C17H11Cl3N2O3 in P-1 was studied in r2SCAN+rVV10, where its nearest neighbours (H–O) equals 1.00 Å, its nearest neighbours (C–H) equals 1.08 Å, its nearest neighbours (C–O) equals 1.22 Å, its nearest neighbours (C–N) equals 1.30 Å, its nearest neighbours (C–C) equals 1.38 Å and its nearest neighbours (C–Cl) equals 1.77 Å.
Within r2SCAN+rVV10, Na2LiTaSe4 in P-42m is found to have a nearest neighbours (Ta–Se) of 2.40 Å, a nearest neighbours (Li–Se) of 2.58 Å and a nearest neighbours (Na–Se) of 2.92 Å.
Within DFT-r2SCAN, LiNiGa in P63/mmc is found to have a nearest neighbours (Ni–Ga) of 2.42 Å and a nearest neighbours (Li–Li) of 2.46 Å.
Tl2GaCl3 in Immm was studied in r2SCAN+rVV10, where its nearest neighbours (Ga–Cl) equals 2.98 Å and its nearest neighbours (Tl–Cl) equals 3.14 Å.
Ca2PdPt3 in R-3m was studied in DFT-r2SCAN, where its nearest neighbours (Pd–Pt) equals 2.71 Å, its nearest neighbours (Pt–Pt) equals 2.71 Å and its nearest neighbours (Ca–Pt) equals 3.17 Å.
CsFeP2S7 in C2 was studied in r2SCAN+rVV10, where its nearest neighbours (P–S) equals 2.01 Å, its nearest neighbours (Fe–S) equals 2.44 Å and its nearest neighbours (Cs–S) equals 3.50 Å.
Ba3Au2Zn3 in Cmcm was studied in DFT-r2SCAN, where its nearest neighbours (Zn–Zn) equals 2.60 Å, its nearest neighbours (Au–Zn) equals 2.69 Å, its nearest neighbours (Ba–Zn) equals 3.35 Å and its nearest neighbours (Ba–Au) equals 3.40 Å.
KMgPdCl6 in C2 was studied in r2SCAN+rVV10, where its nearest neighbours (Pd–Cl) equals 2.33 Å, its nearest neighbours (Mg–Cl) equals 2.43 Å and its nearest neighbours (K–Cl) equals 3.06 Å.
YCoSi2 in Cmcm was studied in DFT-r2SCAN, where its nearest neighbours (Co–Si) equals 2.20 Å and its nearest neighbours (Y–Si) equals 3.01 Å.
YInCl4 in C2/c was studied in r2SCAN+rVV10, where its nearest neighbours (Y–Cl) equals 2.59 Å and its nearest neighbours (In–Cl) equals 2.94 Å.
Zr5InSb2 in I4/mcm was studied in DFT-r2SCAN, where its nearest neighbours (In–In) equals 2.83 Å, its nearest neighbours (Zr–Zr) equals 2.83 Å and its nearest neighbours (Zr–Sb) equals 2.95 Å.
Within r2SCAN+U, EuCrGeO5 in Pbam is found to have a nearest neighbours (Ge–O) of 1.77 Å, a nearest neighbours (Cr–O) of 1.94 Å and a nearest neighbours (Eu–O) of 2.31 Å.